Compound	Symmetry	Case	Theory	Remark	Result	experiment
Sn3SiO8	I-42m	-	rigid-ion Morse (force field)	without LO-TO splitting	highest-frequency Γ mode without LO–TO splitting 875 1/cm	-
L12 TiAl3	Pm-3m	-1.5% biaxial strain in the (001) plane	DFT-r2SCAN	-	mass per unit volume 3.534 g/cc; mean nearest-neighbor separation 2.754 Å; shortest Al–neighbor distance in the first coordination shell 2.754 Å; longest center-to-vertex distance in the Al coordination polyhedron 2.788 Å; out-of-plane strain ε_⊥ for the (001) orientation 0.943 %	unstrained TiAl3 (I4/mmm): density 3.4 g/cm³